formula  case  method  remark  result
a-HfO$_{2}$ slab with 6.7 surface OH per nm²  reaction Hf(NO3)4 → Hf(NO3)3* + NO3* at a full inhibitor layer of butanethiol (bound by BuSH + OH* → C4H9S* + H2O; 3.3 per nm²), less one molecule per cell,, 1.19 nm² of surface per supercell  rev-vdW-DF2//r²SCAN+rVV10  not checked against measurements; in the adsorbed product the ligand only bridges to the surface; one patch of a glass that a learned potential made  ΔE, separated reactants → adsorbed products -1.04 eV
bare Cu(111) surface  reaction Ir(MeCp)(chd) → Ir(chd)* + MeCp* (Ir(MeCp)(chd) = (1,3-cyclohexadiene)(methylcyclopentadienyl)iridium), 0.88 nm² of surface per supercell  optB88-vdW//r²SCAN+rVV10  not checked against measurements  ΔE$_{rxn}$ (separated reactants → adsorbed products, surface annealed) -1.16 eV
bare W(110) surface  reaction C8H18O3P* → C8H18O2P* + O* at a full inhibitor layer of octylphosphonic acid (bound by OctPO3H2 → PC8H18O3* + ½ H2; 5.4 per nm²), 1.48 nm² of surface per supercell  r²SCAN+rVV10  this method missed its lab check on layers' densities and losses; an unconfirmed saddle; the saddle covers only part of the step  activation barrier 0.93 eV
bare Mo(110) surface  reaction MoF6 → MoF4* + F* + F* at a full inhibitor layer of bis(dimethylamino)dimethylsilane (bound by SiMe2(NMe2)2 → SiC6H17N2* + ½ H2; 2.0 per nm²), 1.54 nm² of surface per supercell  optB88-vdW//r²SCAN+rVV10  not checked against measurements; the inhibitors move aside, over an unknown barrier  ΔE, separated reactants → adsorbed products -3.78 eV
wurtzite CoO(0001) with 5.7 bridging OH per nm² (a model of cobalt's native oxide)  reaction Mo(C6H6)2 → C12H11Mo* + H* (by C-H scission), 1.40 nm² cell, gas at 10 Pa  transition-state theory on optB88-vdW//r²SCAN+rVV10  r2SCAN+rVV10 missed its lab check on sticking probabilities; a lower path may exist; this method nearly closes the oxide's gap; with estimated vibrations  log10 of the forward rate constant from the adsorbed state (s⁻¹) at 250 °C -1.8
methylated amorphous SiO2 (a model of SiOCH), with 2.8 Si-CH3 and 1.4 OH per nm², carrying the product of O-H* + Mo(cht)(CO)3 → O-Mo(CO)3(cht·H)*  reaction Mo(CO)3(cht·H)* + H2 → MoH(CO)3(cht·H)* + H* (with that H on an atom that held the fragment), 1.45 nm² cell, gas at 10 Pa  transition-state theory on HSE06-D3(BJ)//r²SCAN+rVV10  not checked against measurements; a by-product's leaving isn't counted; a higher saddle may lie on the way; a product has no bond to the surface, and might desorb; one patch of a glass that a learned potential made; other bonds change too; the precursor's own reaction is doubtful; the product can fall back, so it assumes a further step that takes 1 s; the slab may have a lower form; with estimated vibrations  base-10 logarithm of the per-site net rate in s⁻¹ at 150 °C, assuming no competing reactions -12.7; base-10 logarithm of the per-site net rate in s⁻¹ at 250 °C, assuming no competing reactions -12.6; base-10 logarithm of the per-site net rate in s⁻¹ at 350 °C, assuming no competing reactions -12.5; base-10 logarithm of the per-site net rate in s⁻¹ at 450 °C, assuming no competing reactions -12.4
a-Al$_{2}$O$_{3}$ slab with 7.2 surface OH per nm²  reaction O-[C4H11Si]* + MoO2Cl2 → O-MoOCl2(O[C4H11Si])* at a full inhibitor layer of butylsilane (bound by SiH3(nBu) + H* → SiC4H11* + H2; 2.7 per nm²), less one molecule per cell,, supercell area 1.11 nm², p$_{gas}$ = 10 Pa  transition-state theory on rev-vdW-DF2//r²SCAN+rVV10  not checked against measurements; an unconfirmed saddle; one patch of a glass that a learned potential made; the slab has a lower form; the top may be a constrained point on the way into the layer; with estimated vibrations  log10 of the forward rate constant from the adsorbed state (s⁻¹) at 400 °C 7.7
β-Si3N4(0001) with 6.0 Cl and 6.0 NH per nm²  MoCl5 adsorbed, 1.50 nm² cell, gas at 10 Pa  transition-state theory on r²SCAN+rVV10  not checked against measurements  log10 θ$_{eq}$ of the intact molecule at 250 °C, neglecting reactions -9.8
bare Ru(0001) surface  reaction [C4H9S]* + TaCl5 → Cl* + [C4H9S]TaCl4 at a full inhibitor layer of butanethiol (bound by BuSH → C4H9S* + ½ H2; 5.7 per nm²), supercell area 1.57 nm², p$_{gas}$ = 10 Pa  transition-state theory on rev-vdW-DF2//r²SCAN+rVV10  not checked against measurements; from a constrained structure, not a true saddle; the top may be a constrained point on the way into the layer; with estimated vibrations  Arrhenius activation energy of the surface reaction starting from the adsorbed state at 400 °C 2.43 eV; log10 of the forward rate constant from the adsorbed state (s⁻¹) at 400 °C -6.3; log10 of the reaction probability per impingement at T = 400 °C -19.7
GaN(0001), with OH on three in four of the top Ga atoms and H2O on the rest  reaction O-H* + MoF6 → O-MoF5* + HF, 1.05 nm² cell, gas at 10 Pa  transition-state theory on ωB97M-V//r²SCAN+rVV10  r2SCAN+rVV10 missed its lab check on sticking probabilities; a higher saddle may lie on the way; includes a surface proton's move; the polar slab has an unscreened field; the slab has a lower form  Arrhenius activation energy of the surface reaction starting from the adsorbed state at 250 °C 0.60 eV; log10 of the forward rate constant from the adsorbed state (s⁻¹) at 250 °C 8.1
bare Mo(110) compared with amorphous HfO$_{2}$ with 6.7 F per nm²  initial uptake of MoOCl4 with no inhibitor, 10 Pa precursor partial pressure  transition-state theory on rev-vdW-DF2//r²SCAN+rVV10 (no better than guessing on published processes)  this method missed its lab check on sticking probabilities; first steps on ideal surfaces, not a film's selectivity; one patch of a glass that a learned potential made; the slab has a lower form; this approach missed its lab check on selectivity; uptake on Mo(110) may be too high; uptake on fluorinated HfO2 may be too low  lg of the Mo(110)/fluorinated HfO$_{2}$ uptake rate ratio at 250 °C 3.3
bare TiN(100)  reaction 2 C8H17S* → C16H34S* + S* at a full inhibitor layer of 1-octanethiol (bound by OctSH → C8H17S* + ½ H2; 5.6 per nm²), 1.78 nm² cell  transition-state theory on optB88-vdW//r²SCAN+rVV10  r2SCAN+rVV10 missed its lab check on layers' densities and losses; a higher saddle may lie on the way; with estimated vibrations  Arrhenius activation energy of the forward reaction at 250 °C 1.74 eV; log10 k$_{fwd}$ (k$_{fwd}$ in s⁻¹) at 250 °C -3.2; base-10 logarithm of the per-site forward rate in s⁻¹ at 250 °C, assuming no reverse reaction -3.2